DFT results

- trigonal CdSiCTe in P3m1, trigonal, (11-20) surface plane, 3.9 Å film: PBE CBM depth below vacuum 3.53 eV